DFT results

| formula | theory | change in entropy from reactants to products at 298 K and 1 bar [J/(mol K)] | ΔZPE_rxn [kJ/mol] |
|---|---|---|---|
| gas-phase ligand exchange between In(CH3)3 and BH3 to form InH(CH3)2 and BH2CH3 | ωB97X-D3(BJ) | 9.8 | 1.2 |